{"formula": "hexagonal AuSn (10-11) contact to cubic lead selenide (100)", "xc": "r2SCAN+rVV10 with HSE06 band edges", "remark": "this method failed a lab check: a barrier's change between two metals on one substrate", "hole barrier [eV]": 0.421}
{"formula": "a-SiO2/La3Ir interface", "xc": "r2SCAN with HSE06 band edges", "remark": "a learned potential made the glass; doubtful", "hole barrier [eV]": 6.30}
{"formula": "4H-SiC channel with an a-Ca0.5La0.5O1.07N0.12 dielectric", "xc": "r2SCAN with hybrid band edges", "remark": "a learned potential made the glass", "hole barrier [eV]": 0.857}
{"formula": "hexagonal niobium nitride (10-10) contact to rhombohedral bismuth selenide (0001)", "xc": "r2SCAN+rVV10 with HSE06 band edges", "remark": "this method failed a lab check: a barrier's change between two metals on one substrate", "hole barrier [eV]": 0.223}
{"formula": "a-HfO2/YZn interface", "xc": "r2SCAN with HSE06 band edges", "remark": "a learned potential made the glass; doubtful", "hole barrier [eV]": 4.64}
{"formula": "a-Al2O3/Zr3Mo interface", "xc": "r2SCAN with HSE06 band edges", "remark": "a learned potential made the glass; doubtful", "hole barrier [eV]": 4.59}
{"formula": "4H-SiC channel with an a-TaYO4 dielectric", "xc": "r2SCAN with hybrid band edges", "remark": "a learned potential made the glass", "hole barrier [eV]": 2.48}
{"formula": "a-Al2O3/Zr3Bi interface", "xc": "r2SCAN with HSE06 band edges", "remark": "a learned potential made the glass; doubtful", "hole barrier [eV]": 4.77}
{"formula": "AlSb on amorphous HfO2", "xc": "r2SCAN with HSE06 band edges", "remark": "a learned potential made the glass; doubtful", "hole barrier [eV]": 4.42}
{"formula": "amorphous Si0.7Sn0.3O2 on 4H-SiC", "xc": "r2SCAN with hybrid band edges", "remark": "a learned potential made the glass", "hole barrier [eV]": 3.12}
{"formula": "a-SiO2/HfRh interface", "xc": "r2SCAN with HSE06 band edges", "remark": "a learned potential made the glass; doubtful", "hole barrier [eV]": 5.17}
{"formula": "4H-SiC channel with an a-Ti0.8La0.2O1.63N0.18 dielectric", "xc": "r2SCAN with hybrid band edges", "remark": "a learned potential made the glass", "hole barrier [eV]": 1.35}